Crystal & Symmetry & System & Method & Remark & Result \\
\hline
α-quartz GeO2 & P3121 & point defect Mg(Ge), total magnetization (μB): 1 for q = +1, 0 for q = 0 & HSE06 & it has rearranged away from the named sites; the same atoms are lower as another defect & trap level E_t − E_v (1+/0) 1.61 eV; trap depth E_c − E_t (1+/0) 3.97 eV \\
4H-SiC & P63mc & C(Si)–Ga(Si) complex, 4H polytype, charge 0, spin 1/2, on the hexagonal site of Si and the quasi-cubic site of Si, about Cs symmetry, nucleus: C with 4 Si at 1.88 to 1.89 Å, 2.97 Å from the atom with the most spin, mean of 2 alike & r2SCAN on HSE06 geometries & - & Voronoi atomic spin population ρ 0.057 electrons \\
elementary step Ni(CH3)Cl* + * → NiCl* + CH3* on Al-terminated NiAl(100) & - & - & r2SCAN+rVV10//rev-vdW-DF2 & this method puts whole depositions too far uphill & reaction energy with each species adsorbed separately -0.02 eV \\
1H-MoS2 monolayer (free-standing) with two nearest-possible S vacancies on opposite faces, plus one C atom & - & - & HSE06-D3(BJ) on r2SCAN+rVV10 geometries & r2SCAN+rVV10 missed the one such barrier measured; partly strain, at r2SCAN+rVV10's lattice constant & energy of the membrane-crossing transition state relative to the separated atom and sheet -7.99 eV \\
monoclinic ZrO2 & - & point defect Os(Zr), charge 0, spin 1, about C1 symmetry, nucleus: Zr with 7 O at 2.04 to 2.31 Å, 3.41 Å from the atom with the most spin & PBEsol on HSE06 geometries & hardly checked against measurements for such a metal; the isotropic part is numerically unsure by about 3 MHz; the isotropic part lacks core polarization & ⁹¹Zr isotropic hyperfine coupling constant -7.61 MHz \\
the reaction (CH3)2NNH2* → N(CH3)2* + NH2* on Mo(110) precovered with 2.9 (CH3)3CN per nm² & - & 1.75 nm² cell & rev-vdW-DF2 & this method missed its lab check on clean surfaces' barriers; any barrier to entering the layer is left out & E_TS relative to the gas-phase reactant -0.16 eV \\
hexagonal La2O3 & - & point defect C(La), total magnetization (μB): 0 for q = +1, 1 for q = 0 & r²SCAN & one charge is never the lowest (negative U); such values missed their lab check & reorganization energy in charge state +1, from the optimized geometry of charge state 0 0.99 eV; HR factor, q = +1, starting at the q = 0 geometry 33; effective phonon energy ħΩ in charge state +1, along the +1/0 configuration coordinate 24 meV; effective phonon energy ħΩ in charge state 0, along the +1/0 configuration coordinate 23 meV \\
amorphous In-Zn-O with In:Zn = 1:2 & - & O atom (bonded to 2 In and 2 Zn; 2.74 Å from the defect) at an O vacancy holding two H (charge 0; as two H on metals; the missing O was bonded to 2 In and 1 Zn; nearest metals Zn at 1.8 Å, In at 1.9 Å, In at 2.4 Å, In at 3.1 Å and Zn at 3.6 Å) & r²SCAN & not checked against measurements; a learned potential made the glass; with the core hole its sign may differ & initial-state contribution to the O 1s binding energy shift from the average over O atoms in the defect-free film 0.25 eV; O 1s binding energy shift in the initial-state approximation, relative to the same atom without the defect 0.08 eV \\
hexagonal MoC & P-6m2 & In diffusion via vacancies, on the C sublattice, in a pair with one C vacancy & optB86b-vdW on r2SCAN geometries & not checked against measurements; an upper bound; activation energies built on it missed their lab check & migration barrier within the (001) plane 2.53 eV; upper bound on the barrier to 3D long-range migration, E_m 4.45 eV; energy of the highest solute–vacancy exchange transition state above the lowest-energy solute–vacancy pair 2.02 eV \\
Ga substituting for As near the interface of Al2O3 with As-terminated GaAs(001) & - & 3.4 Å into the GaAs from interface 2, the lower As-terminated (001) face of GaAs against Al2O3, at a site bonded to 4 Ga & HSE06 & one site in one model & net magnetic moment (spin only) in charge state -1 1 μB; d(Ga–Ga), shortest bond of the Ga atom, q = -1 2.435 Å; IAO atomic charge of Ga for the defect in charge state -1 -0.26 e; largest Hirshfeld atomic magnetic moment, on Ga, in charge state -1 0.23 μB \\
cubic Y2O3 & Ia-3 & Ca on Y's site next to a vacancy of O, charge 0, spin 1/2, on the Y site with 6 O at a mean 2.28 Å, about C1 symmetry, nucleus: Y with 5 O at 2.17 to 2.31 Å, 3.71 Å from the atom with the most spin & PBEsol on HSE06 geometries & the isotropic part lacks core polarization & isotropic HFCC of ⁸⁹Y -28.9 MHz; anisotropic ⁸⁹Y hyperfine parameter b (A∥ = a + 2b) -4.06 MHz \\
amorphous In-Ga-Zn oxide (In:Ga:Zn = 4:1:1) & - & O atom (bonded to 3 In and 1 Zn at 1.97 to 2.31 Å), defect-free, quenched sample 5 & r²SCAN & such values missed their lab check; a learned potential made the glass & oxygen-17 quadrupolar coupling C_Q -0.91 MHz; electric field gradient asymmetry parameter 0.78 \\
transition state in the aqueous cleavage of the Ge-Ge bond of GeH2(GeH3)-GeH3 (a cluster model of germanium) by HF & - & 6 further explicit waters, etchant at 1 mol/L, direct path with no adduct; at this point: Ge-F forms, Ge-Ge breaks and H transfer & ωB97M-V/SMD//B3LYP-D4 & - & Ge–Ge(leaving group) Wiberg bond index 0.07; IAO net charge q(Ge) of the central atom 0.69 e; IAO charge q(Ge) of the leaving atom -0.18 e; Wiberg index for the partially formed Ge-F bond 0.54 \\
YAG (Y3Al5O12) & Ia-3d & point defect Pd(Y) & r²SCAN & this charge state isn't settled & nearest-neighbour Pd–O distance, charge state +1 2.01 Å; displacement of Pd from the lattice site in charge state +1 0.57 Å; nearest-neighbour Pd–O distance, charge state -1 2.23 Å; displacement of Pd from the lattice site in charge state -1 0.41 Å \\
Ru(EtCp)2 adsorbed on Al-terminated RuAl(100) precovered with 13.6 H per nm² & - & 1.61 nm² cell & r2SCAN+rVV10//rev-vdW-DF2 & the same calculation in rev-vdW-DF2 missed its lab check on clean surfaces; it binds differently on the clean surface & change in adsorption energy relative to the clean surface (positive = weaker binding) -0.94 eV \\
the gas-phase protolysis MoO2F2 + CH3CH(CH3)OH → MoO2(CH3CH(CH3)O)F + HF & - & - & CCSD(T)//ωB97X-D3(BJ) & the same calculation in ωB97M-V missed its lab check on activation energies; its basis overbinds saddles with such heavy atoms, so the barrier is probably too low & enthalpy of the singlet transition state relative to the separated reactants at 298 K -9.5 kJ mol⁻¹ \\
conversion of adsorbed CpRh(cod) into adsorbed CpRh(cyclo[CH2CH2CHCHCH2CHCHCH]) plus adsorbed H on rhodium (100) & - & cod: 1,5-cyclooctadiene & harmonic transition-state theory on rev-vdW-DF2 & this method missed its lab check on barriers & lg(k_fwd/s⁻¹) at 200 °C 2.9; lg(k_fwd/s⁻¹) at 300 °C 4.6; lg(k_fwd/s⁻¹) at 400 °C 5.9; log10 of the reactive sticking coefficient at 300 °C 0.0 \\
amorphous mixed oxide of indium, gallium and zinc in the atomic proportions 1:2:1 & - & In atom (bonded to 5 O at 2.09 to 2.19 Å), quenched structure 8, no defects & HSE06 on r2SCAN geometries & such values missed their lab check, which had only other elements; a learned potential made the glass & ¹¹⁵In quadrupole coupling C_Q (eQV_zz/h) 261 MHz \\
ClF3 on fluorinated TiO2(101) (anatase) carrying 5.2 terminal F and 5.2 bridging F per square nanometre & - & molecular adsorption, coverage 0.86 nm⁻² & r2SCAN+rVV10 & - & Bader charge on the adsorbate (net, positive for electron loss) 0.00 e; vacuum level shift upon adsorption 0.03 eV \\
Ir(CH2CHCH2) on the Al/Ir-terminated (110) surface of IrAl at an initial AlCl coverage of 5.9 nm⁻² & - & lateral cell area: 1.02 nm² & RPBE//rev-vdW-DF2 & the same calculation in rev-vdW-DF2 missed its lab check on clean surfaces; an adsorbed state may be short-lived & energy of formation from Ir(s), CH4(g) and H2(g) 3.13 eV; change in adsorption energy relative to the clean surface (positive = weaker binding) -0.58 eV \\
10-cation-layer free-standing (11-20) slab of hexagonal wurtzite ZnO (P63mc) & - & Cl substituted for O at 2 Cl per O, 1 O replaced per 29 Å² on each face & r2SCAN+rVV10 & the same calculation in HSE06 missed its lab check; the k-mesh can miss a band edge & ionisation energy I from bulk E_v (mean of top and bottom faces) 6.54 eV \\
silanol-terminated SiO2 (α-cristobalite, (101) face) with 4.9 single ≡Si–OH sites per nm² & - & O atom (in C3H8O3V; bonded to C and V) of the adsorbed product of the step O-VO(OiPr)2* + H2O → O-VO(OH)(OiPr)* + iPrOH (earlier: VO(OiPr)3 binds at O-H and loses OiPr as iPrOH), surface coverage 0.61 nm⁻² & r2SCAN on r2SCAN+rVV10 geometries & the product may have lower forms & Bader effective charge of oxygen in the ground state -1.01 e; final-state Bader charge of O, including the core-hole charge -0.63 e; adsorbate Bader electron gain in the core-hole state (overstates charge transfer) 0.20 \\
amorphous Ga-Zn-O with Ga:Zn = 1:2 & - & Zn atom (bonded to 4 O; 3.61 Å from the defect) at interstitial H (charge -1; as H on metal; nearest metals Ga at 1.6 Å, Zn at 1.7 Å, Zn at 2.8 Å, Ga at 3.1 Å and Zn at 3.4 Å) & LAK on r2SCAN geometries & such values missed their lab check; a learned potential made the glass; usually not the lowest form at this charge; includes a lasting rearrangement of the glass & ⁶⁷Zn NMR quadrupolar coupling parameter C_Q -12.4 MHz \\
shorted capacitor of polar (Pca21) ZrO2 (001) on Ti-ended TiN(111) and under Mo(110) & - & 8 cation planes thick, rock-salt TiN and bcc Mo strained to fit the film, abrupt single-domain model, polarization counted from cubic fluorite, at the bottom electrode & r2SCAN+rVV10 & this method missed its lab check; a band edge is near the Fermi level in r2SCAN+rVV10, so carriers may spill into the film; electrons in the film probably pin an interface's barrier; includes any change in the interface's bonding & electron barrier change ΔΦ_n upon polarization switching (away from the electrode minus toward it) 0.65 eV \\